- ZrSi₃C₂Ge₂ (space group Cmm2), pressure: 5 GPa: r2SCAN meta-GGA lattice constant a 6.494 Å, lattice constant b 7.701 Å, lattice constant c 4.875 Å, density 4.696 g/cm³, mean distance to the nearest neighbour 2.054 Å, mean distance from the Zr site to its 2 nearest neighbours 2.224 Å
- CdZnS2 (space group Cm), +0.5% uniaxial strain along [001]: GGA-PBEsol lattice constant a 13.05 Å, lattice constant b 3.916 Å, lattice constant c 6.914 Å, density 4.613 g/cm³, mean distance to the nearest neighbour 2.371 Å, shortest distance from S to its first shell of neighbours 2.317 Å
- LaYO3 (space group P3m1), at 2.5 GPa: GGA-PBEsol lattice constant a 3.765 Å, lattice constant c 5.845 Å, density 6.382 g/cm³, mean distance to the nearest neighbour 2.298 Å, shortest distance from O to its first shell of neighbours 2.194 Å, longest distance from O to its first shell of neighbours 3.063 Å
- WC-type NbN: GGA-PBEsol lattice constant a 2.934 Å, lattice constant c 2.856 Å, density 8.341 g/cm³, mean distance to the nearest neighbour 2.215 Å [measured: a = 2.95, c = 2.772 Å (WC type, N-deficient, NbN0.80-NbN0.90); NbN (B1 (NaCl), Fm-3m): density 8.43 g/cm³]
- Sr2RuNbO6 (space group I4/m), -1.5% biaxial strain in the (001) plane: GGA-PBE lattice constant a 5.561 Å, lattice constant c 8.134 Å, density 6.141 g/cm³, mean distance to the nearest neighbour 2.116 Å, shortest distance from Ru to its first shell of neighbours 2.004 Å, longest distance from Ru to its first shell of neighbours 2.053 Å
- Tl3VSe4 (space group I-43m): GGA-PBEsol lattice constant a 7.648 Å, density 7.274 g/cm³, mean distance to the nearest neighbour 2.593 Å, shortest distance from Se to its first shell of neighbours 2.274 Å, longest distance from Se to its first shell of neighbours 2.274 Å
- Pb2SSe (space group R-3m), +1.5% biaxial strain in the (0001) plane: GGA-PBE lattice constant a 4.387 Å, lattice constant c 20.86 Å, density 7.531 g/cm³, mean distance to the nearest neighbour 3.053 Å, shortest distance from Se to its first shell of neighbours 3.110 Å, longest distance from Se to its first shell of neighbours 3.110 Å
- C15 MgCu₂: GGA-PBEsol lattice constant a 6.942 Å, density 6.013 g/cm³, mean distance to the nearest neighbour 2.595 Å, shortest distance from Cu to its first shell of neighbours 2.454 Å, longest distance from Cu to its first shell of neighbours 2.454 Å [measured: a = 7.01 Å (MgCu2 type (C15)), density 5.7924 g/cm³ (single crystal, 200 K)]